DFT results

CrFCl2 (Immm), +1% biaxial strain in the (001) plane by vdW-DF-C09 -> calculated band gap 0.60 eV
Sb4SSe3Te2 (R3m), -1% biaxial strain in the (0001) plane by rev-vdW-DF2 (remark: doubtful: the gap is so narrow that the bands may be inverted) -> mean electron mass 0.44 m_e
ZnAl5 (Cmmm), on the lattice of ZnGa5 by r²SCAN -> density of states within about 0.2 eV of the Fermi level 0.376 states/eV per atom
KBa2BiO5 (Immm) by SG4 (remark: doubtful) -> hole mass (harmonic mean over directions) 1.808 m_e
BeZnO2 (I-42d) by BEEF-vdW -> elastic constant C33 195.1 GPa, elastic constant C44 118.5 GPa, Poisson's ratio (Hill average) 0.280, longitudinal speed of sound in a polycrystal 7.624 km/s, transverse speed of sound in a polycrystal 4.218 km/s, elastic Debye temperature 662.5 K
Ti2V2C3 (R3m), -1% biaxial strain in the (0001) plane by r²SCAN -> lattice constant a 2.980 Å, lattice constant c 28.64 Å, density 5.285 g/cm³, mean distance to the nearest neighbour 2.046 Å, shortest distance from Ti to its first shell of neighbours 2.064 Å, longest distance from Ti to its first shell of neighbours 2.233 Å
KVSe2 (P6_3/mmc) by SG4 -> elastic Debye temperature 343.9 K
Ag2FeSiS4 (Pc), spins up-up-down-down by AM05 -> net moment 0.00 μB/atom
Rh4PtSi2 (R-3m) by MACE-MPA-0 (machine-learned potential) (remark: without LO-TO splitting) -> top optical phonon 312 cm-1
CsCuC2 (P4/mmm) by PBEsol -> mean electron mass 0.44 m_e
Co2Pt3 (C2/m) by PBEsol -> mean distance from the Pt site to its 12 nearest neighbours 2.675 Å
ZrNb2Ti3Ge2Si (Amm2), +2.4% biaxial strain in the (010) plane, other dimensions held by r²SCAN -> density of states within about 0.2 eV of the Fermi level 0.323 states/eV per atom, energy relative to the unstrained cell 20.41 meV/atom, mean in-plane stress, positive in tension 7.905 GPa